DFT results

When TaV3O8 (space group Cmmm) is calculated with PBE, the net magnetization is 0.33 Bohr magnetons per atom.
We ran PBEsol on KRuMnAs2 (space group #119) and found that its net magnetization is 0.47 Bohr magnetons per atom.
When HfV3O8 (space group #71) is calculated with BLYP, the net magnetization is 0.25 Bohr magnetons per atom.
When BiMnSe3 (space group C2/m) is calculated with HSE06, the net magnetization is 0.00 Bohr magnetons per atom.